- monoclinic Mo₂P₂O₁₁ in Cm, #8: r2SCAN+U crystal density 3.54 g/cm³, ΔE vs. competing phases 32 meV atom⁻¹
- (11-1) monoclinic Cd₃Zn₅Br₁₆ surface in P2/m, #10: r2SCAN+rVV10 surface energy σ 0.22 J/m²
- rhombohedral PbBi₂Te₂Se₂ in R-3m, #166: HSE06+D3 net magnetization 0.00 μ_B/atom
- trigonal BaY₅P₄ in P-3m1, #164: r2SCAN+rVV10 ω_max(Γ) without LO-TO splitting 318 cm^-1, wavenumber of the softest optical phonon 26 cm^-1, frequency ω for in-phase motion of barium and its periodic copies 39 cm^-1
- monoclinic Cs₃CuSiTe₄ in Cm, #8: r2SCAN net magnetization 0.00 μ_B/atom
- orthorhombic Rb₂PbO₃ in Cmc2₁, #36, carriers: electrons: full matrix elements in PBEsol, on HSE06's bands electron mobility calculated with full electron–phonon matrix elements 35 cm²/Vs
- Bi2CoFeO6 in R3: HSE06 heat of formation -1.25 eV per atom
- rhombohedral LaAuO₂ in R-3m, #166: DD-r2SCANH with spin-orbit coupling calculated band-gap energy 4.09 eV
- Cs2HgSnTe4 in I-42m: r2SCAN+rVV10 net magnetization 0.00 μ_B/atom
- rhombohedral Sc₃BN in R-3m, #166, spin-orbit: if heavy: r2SCAN Allen-Dynes logarithmic average frequency ω_ln (r2SCAN, any SOC correction included) 36.3 meV, intrinsic London penetration depth from r²SCAN, with any correction for spin-orbit coupling 67 nm, clean-limit coherence length (r2SCAN, with any SOC correction) 1248 nm, r2SCAN λ⟨ω²⟩ with spin-orbit correction where applied 679 meV²
- Hf5Si3B in P63/mcm, (11-20) surface: PBEsol work function 4.40 eV
- orthorhombic Y₃AlS₆ in Cmc2₁, #36: HSE06+D3 calculated lowest direct bandgap 3.15 eV, crystal density 3.71 g/cm³, ΔE vs. competing phases 19 meV atom⁻¹
- tetragonal Hg₂TeS in I-42d, #122: r2SCAN+rVV10 crystal density 7.80 g/cm³, ΔE vs. competing phases 35 meV atom⁻¹, cohesive energy 1.93 eV per atom, total DOS at the Fermi energy 0.00 per eV per atom
- orthorhombic NbSiB in Cmcm, #63, spin-orbit: if heavy: phonons alone in r2SCAN, at 300 K ρ_ph(300 K) from r2SCAN with any SOC correction 9.56 μΩ-cm, r2SCAN electron mean free path at 300 K, including any spin-orbit correction 27.3 nm
- MoO2F in P4/mmm: r2SCAN crystal density 4.25 g/cm³, ΔE vs. competing phases 104 meV atom⁻¹, cohesive energy 5.30 eV per atom, total DOS at the Fermi energy 0.17 per eV per atom
- rhombohedral K₂AuGa in R3m, #160: r2SCAN+rVV10 compression modulus 13 GPa